Calculated properties

vdW-DF3-opt1 gives the (010) face of monoclinic Mg2PdAu6 in C2/m, #12 (3.9 Å thick layer) (remark: doubtful: it includes the strain energy of another functional's geometry) a γ_surf of 1.35 J m-2.

SCAN predicts that the (11-20) face of rhombohedral Zn2STe in R3m, #160 (6.1 Å thick layer) (remark: doubtful: it includes the strain energy of another functional's geometry) has a γ_surf of 0.34 J m-2.

DFT (r2SCAN) predicts that the (0001) face of rhombohedral Mg2Sc2Ag3 in R-3m, #166 (7.1 Å thick layer) has a γ_surf of 0.78 J m-2.

hybrid DFT (HSE06) gives the (11-20) face of rhombohedral Ti3NbC2N2 in R3m, #160 (7.6 Å thick layer) (remark: doubtful: it includes the strain energy of another functional's geometry) a γ_surf of 3.18 J m-2.

DFT-PBEsol gives the (100) face of orthorhombic CsHO in Pnma, #62 (11.0 Å thick layer) a γ_surf of 0.23 J m-2.

PET-OMat-S (machine-learned potential) gives the (0001) face of trigonal NiCu2 in P-3m1, #164 (12.2 Å thick layer) a γ_surf of 1.55 J m-2.

PET-MAD-S 1.6 (machine-learned potential) gives the (100) face of orthorhombic K2CuNbS4 in Fddd, #70 (6.9 Å thick layer) a γ_surf of 1.07 J m-2.

hybrid DFT (HSE06) gives the (100) surface of Sc3SiSe2 in Immm (7.6 Å film) (remark: doubtful: it includes the strain energy of another functional's geometry) a γ_surf of 1.24 J m-2.

PET-OMat-S (machine-learned potential) predicts that the (10-10) surface of Y3AgAl3Ge2 in P-62m (6.0 Å film) has a γ_surf of 1.06 J m-2.

DFT-PBEsol predicts that the (110) face of tetragonal CoNiCu in P4mm, #99 (6.9 Å thick layer) has a γ_surf of 2.46 J m-2.

DFT (LDA) predicts that the (110) face of cubic ZrPdNiSn in F-43m, #216 (4.5 Å thick layer) (remark: doubtful: it includes the strain energy of another functional's geometry) has a γ_surf of 1.61 J m-2.

SCAN+rVV10 gives the (100) face of beta-AgGaO2 (8.2 Å thick layer) (remark: doubtful: it includes the strain energy of another functional's geometry) a γ_surf of 1.12 J m-2.